Calculated properties

rutile TiO2 with 1 Al_Ti and 1 H_i per 8-f.u. cell, lowest-energy config. found, film: (110), biaxial strain: 0%, SG P1, axes: ideal rutile with a ≤ b by r2SCAN+rVV10 (remark: not checked against measurements) -> lattice constant a 4.521 Å, b 4.637 Å, cell length c 2.942 Å, formula unit volume V_fu 30.84 Å^3, largest absolute difference between a cell angle and 90° 0.8 deg
rutile TiO2 with 1 Ti replaced by Ga and 1 by Sb in a supercell of 8 formula units, energetically preferred among the configurations studied, free of stress, space group No. 44 (Imm2), a ≤ b (ideal rutile host axes) by r2SCAN+rVV10 (remark: not checked against measurements) -> lattice constant a 4.594 Å, b 4.594 Å, cell length c 2.975 Å, formula unit volume V_fu 31.40 Å^3, largest absolute difference between a cell angle and 90° 0.2 deg
Sr-doped, O-deficient anatase TiO2 (1 Sr_Ti + 1 V_O in 12 f.u.), lowest-energy configuration found, zero stress, space group P1, axes of the ideal anatase cell with a ≤ b by LDA (remark: not checked against measurements; the anatase cell is partly reconstructed) -> lattice constant a 3.460 Å, b 3.677 Å, cell length c 10.724 Å, formula unit volume V_fu 34.05 Å^3, largest absolute difference between a cell angle and 90° 3.4 deg
TiO2 in the rutile structure with Al on 2 of the Ti sites and 1 O site left vacant in 8 formula units, most stable configuration found, (100)-oriented film, -1% in-plane biaxial strain, P1 symmetry, axes of the ideal rutile cell by PBEsol (remark: not checked against measurements) -> lattice constant a 4.603 Å, b 4.503 Å, cell length c 2.919 Å, formula unit volume V_fu 30.23 Å^3, largest absolute difference between a cell angle and 90° 1.8 deg
perovskite SrTiO3 with 1 Ti replaced by Zr in a supercell of 4 formula units, P4 phase, (001) film, biaxial strain of -2%, a ≤ b in pseudocubic notation by r2SCAN+rVV10 (remark: not checked against measurements; for one orientation of the dopants) -> lattice constant a 3.874 Å, b 3.874 Å, cell length c 4.047 Å, formula unit volume V_fu 60.73 Å^3, average M–X–M angle between connected octahedra 168.1 deg
Be-substituted rocksalt MgO (2 Be_Mg per 16-f.u. cell), one quasi-random cell, (111) film clamped to the lattice of VN, space group P1, pseudocubic axes a ≤ b ≤ c by r2SCAN+rVV10 (remark: not checked against measurements) -> lattice constant a 4.123 Å, b 4.123 Å, cell length c 4.131 Å, formula unit volume V_fu 17.55 Å^3, largest absolute difference between a cell angle and 90° 0.9 deg
zinc blende Al0.83Sc0.17N with Gd on 8.33% of the cation sites, stress-free, one quasi-random Al36Sc8Gd4N48 cell by PBEsol (remark: not checked against measurements) -> a 4.528 Å
layered h-Al0.67Sc0.33N (constrained flat) doped with 2.08 cat.% Mg and with O on 2.08% of the anion sites, fully relaxed Al31Sc16MgN47O supercell, one special quasi-random structure by PBEsol (remark: not checked against measurements) -> a 3.438 Å, c-axis length 4.273 Å
wurtzite Ga0.75Sc0.25N doped with 4.17% La on the cation sites, fully relaxed Ga34Sc12La2N48 supercell, one special quasi-random structure by r2SCAN (remark: not checked against measurements) -> a 3.309 Å, c-axis length 5.238 Å
Ruddlesden-Popper Sr5Ti4O13, (001) film at +1% biaxial strain, space group Cmc21, the ideal Ruddlesden-Popper cell's axes a ≤ b by PBEsol (remark: not checked against measurements; its symmetry isn't settled) -> lattice constant a 3.925 Å, b 3.925 Å, cell length c 35.536 Å, formula unit volume V_fu 273.67 Å^3, average M–X–M angle between connected octahedra 173.2 deg
wurtzite GaN doped with Ge (6.25% of cation sites), charge-compensated by cation vacancies (2.08% of cation sites), fully relaxed Ga44Ge3N48 supercell, one special quasi-random structure by HSE06 (remark: not checked against measurements) -> a 3.183 Å, c-axis length 5.174 Å
La-doped layered hexagonal GaN (25% of cation sites, layers held flat), fully relaxed Ga36La12N48 supercell, one special quasi-random structure by PBEsol (remark: not checked against measurements) -> a 3.529 Å, c-axis length 5.034 Å
TiO2 with a rutile-type crystal structure, coherent (111) epilayer on RhO2, C2/m symmetry, axes referred to the ideal rutile cell, a ≤ b by PBEsol (remark: not checked against measurements; its symmetry isn't settled) -> lattice constant a 4.537 Å, b 4.537 Å, cell length c 2.970 Å, formula unit volume V_fu 30.55 Å^3, largest absolute difference between a cell angle and 90° 1.7 deg
GaN in the NaCl (B1) structure containing 25% ytterbium on the metal sites, fully relaxed Ga36Yb12N48 supercell, one special quasi-random structure by r2SCAN+rVV10 (remark: not checked against measurements) -> a 4.406 Å
rutile TiO2 with 1 Al for Ti and 1 F for O in 8 formula units, lowest arrangement found, (101) film clamped to the lattice of SnO2, space group P1, the ideal rutile cell's axes by PBEsol (remark: not checked against measurements; for one orientation of the dopants) -> lattice constant a 4.768 Å, b 4.769 Å, cell length c 2.907 Å, formula unit volume V_fu 32.97 Å^3, largest absolute difference between a cell angle and 90° 3.8 deg
SrPdIn4 (Cmcm, No. 63), setting with a shortest and b longest by r2SCAN -> lattice constant a 4.579 Å, b 17.192 Å, unit cell dimension c 7.532 Å